First-principles data

Calculations on WIr<sub>4</sub> (space group #87) with r2SCAN yield a density of 21.73 g/cm3, a ⟨d<sub>NN</sub>⟩ of 2.708 Å, a lattice constant a of 6.121 Å, a unit-cell edge length c of 3.886 Å and an average of the 12 shortest interatomic distances from the Ir site of 2.743 Å. Calculations on C<sub>10</sub>H<sub>10</sub>Cl<sub>4</sub>N<sub>2</sub>Pt (space group #12) (at a pressure of 6 GPa) with HSE06+D3(BJ) yield a calculated VBM–CBM gap of 2.14 eV. Calculations on C6H5ClN2 (space group P-1) (at 6 GPa) with rVV10 yield a calculated direct band gap of 2.079 eV. Calculations on NaLi<sub>2</sub>WF<sub>6</sub> (space group #148) with r²SCAN+rVV10 (remark: doubtful: the average over energy may be far from the value at the Fermi level itself, and can even change the other way) yield a D(E) averaged from about 0.2 eV below to about 0.2 eV above E<sub>F</sub> of 1.621 states/eV per atom. With r2SCAN, we obtain for In2GaAlSe4 (space group I-4) a calculated VBM–CBM gap of 1.62 eV. With SOGGA, we obtain for RaAs<sub>2</sub>O<sub>6</sub> (space group #162) (uniaxial [1-100] strain of +1.6%) (remark: doubtful) a hole eff. mass (directional harmonic avg.) of 2.124 m₀. With LDA (VWN), we obtain for Pb<sub>3</sub>Be<sub>3</sub>S<sub>2</sub>Se<sub>4</sub> (space group #8) (uniaxial [010] strain of +1.5%) (remark: doubtful) an electron effective mass of 0.86 m₀. Calculations on YbI<sub>2</sub> (space group #58) with r²SCANh yield an onset of the high-absorption region (α ≥ 10/μm) of 5.620 eV, a R(589 nm) of 10.60 %, a n(589 nm) of 1.965, an Im(ñ) at 589 nm of 0.000, a n(193 nm) of 2.701 and an Im(ñ) at 193 nm of 1.070. Calculations on AgCu<sub>2</sub>AsSe<sub>4</sub> (space group #111) with PBEsol (remark: without LO-TO splitting) yield a maximum zone-center phonon frequency (no LO-TO splitting) of 202 cm^-1. Calculations on Ba<sub>2</sub>RuNbO<sub>6</sub> (space group #123) (P4/mmm ordering, 67% unlike pairs) with HSE06 (remark: doubtful: a missing or small moment may come from starting with too little spin, or none) yield a magnetic moment per atom of 0.00 Bohr magnetons per atom. Calculations on Ta<sub>9</sub>Cu (space group #65) with r²SCAN-L yield a D(E) averaged from about 0.2 eV below to about 0.2 eV above E<sub>F</sub> of 1.259 states/eV per atom. With HSE06, we obtain for LaPt2Ga2 (space group P4/nmm) a wavenumber of the lowest-lying optical phonon at the Brillouin zone centre (negative if imaginary) of 53.50 cm^-1. Calculations on MgZn<sub>3</sub>Se<sub>4</sub> (space group #6) with HSE06 yield a total energy minus that of the Cm configuration in which 42% of pairs are unlike of -0.850 meV/atom. With HSE06, we obtain for Ca4BiTe2Br (space group Cccm) an atomic volume of 32.4 Å^3/atom. Calculations on LiSb3O8 (space group C2/m) with SCAN yield an electron effective mass of 0.36 m₀. Calculations on BaMn<sub>2</sub>F<sub>6</sub> (space group #162) with MACE-MPA-0 (machine-learned potential) yield an incompressibility of 55 GPa.